First-principles data

| Compound | System | Functional | Remark | E$_{opt}$(0→+1) above the valence-band top of monoclinic HfO$_{2}$ [eV] | Ionic relaxation energy in charge state +1 after a vertical transition from charge state 0 [eV] | Configuration coordinate displacement ΔQ for the +1/0 transition [amu^½ Å] |
|---|---|---|---|---|---|---|
| near-interface H interstitial in the m-HfO$_{2}$(001)/a-SiO$_{2}$ stack | m-HfO$_{2}$ side, d = 5.6 Å from interface 2, q = +1: bonded to 1 O, q = -1: bonded to 3 Hf | HSE06 | one site in one model; a metastable level; the H stays a proton, with its electrons on the stack's own atoms; this method missed its lab check | 4.22 | 1.16 | 3.0 |